First-principles data

[DFT (r2SCAN)] Zn3Sb2 in P-1, S_Sb (site 2 of 2), sublattice concentration 1/12: electronic density of states near the Fermi level (within about 0.4 eV) = 0.098 states/eV per atom
[DFT (PBEsol)] rhombohedral BaBiO3 in R-3, Cu substituting for Bi (site 2 of 2), 1 in 6 (remark: doubtful: the moment doesn't fit the electron count, so bands are partly filled on this k-mesh): electronic density of states near the Fermi level (within about 0.4 eV) = 0.151 states/eV per atom, spin polarization P close to the Fermi level = -14.11 %, net magnetic moment of the simulation cell (spin only) = 0.652 μB, largest on-site spin moment = 0.428 μB